Calculated properties

Task: estimate the r²SCAN+rVV10+SOC result for the (110) facet of HfZr3Au2 (space group P4mm) (film 6.9 angstroms in thickness) (remark: doubtful: it includes the strain energy of another functional's geometry).
Answer: E_surf 2.1 J/m^2

Task: estimate the r²SCAN+D3(BJ) result for the (10-10) surface of PtAs (space group P63/mmc) (6.7 Å film) (remark: doubtful: it includes the strain energy of another functional's geometry).
Answer: E_surf 0.9 J/m^2

Q: What does r²SCAN+SOC give for the (001) surface of K2UO4 (space group I4/mmm) (13.2 Å film) (remark: doubtful: it includes the strain energy of another functional's geometry)?
A: The E_surf is 0.2 J/m^2.

Q: What does HSE06 hybrid DFT give for the (110) facet of Zr5RuCo4 (space group P4/mmm) (film 4.5 angstroms in thickness) (remark: doubtful: it includes the strain energy of another functional's geometry)?
A: The E_surf is 2.1 J/m^2.

Q: What does r²SCAN+D3(BJ)-ATM give for the (100) facet of Mg3WRh4 (space group I4/mmm) (film 6.5 angstroms in thickness) (remark: doubtful: it includes the strain energy of another functional's geometry)?
A: The E_surf is 2.2 J/m^2.

Q: What does r²SCAN+D3(BJ) give for the (100) surface of Y2Rh2Zn (space group Immm) (10.2 Å film)?
A: The E_surf is 1.7 J/m^2.

Q: What does vdW-DF2 give for the (001) surface of Co5Ni2 (space group C2/m) (5.4 Å film) (remark: doubtful: it includes the strain energy of another functional's geometry)?
A: The E_surf is 2.0 J/m^2.

Task: estimate the r²SCAN+D3(BJ) result for the (100) facet of Ag2SnSTe2 (space group Cmc21) (film 6.6 angstroms in thickness).
Answer: E_surf 0.3 J/m^2

Q: What does HSE12s give for the (100) facet of RhPt3 (space group I4/mmm) (film 9.7 angstroms in thickness) (remark: doubtful: it includes the strain energy of another functional's geometry)?
A: The E_surf is 2.2 J/m^2.

Task: estimate the optB88-vdW result for the (010) facet of Mg2Au3Ag3 (space group Immm) (film 9.6 angstroms in thickness) (remark: doubtful: it includes the strain energy of another functional's geometry).
Answer: E_surf 0.9 J/m^2

Task: estimate the HSE06 hybrid DFT result for the (110) facet of BaGeP2 (space group I-42d) (film 10.2 angstroms in thickness).
Answer: E_surf 0.5 J/m^2

Task: estimate the r2SCAN meta-GGA result for the (010) facet of HNiOCl (space group R3m) (film 6.5 angstroms in thickness).
Answer: E_surf 0.5 J/m^2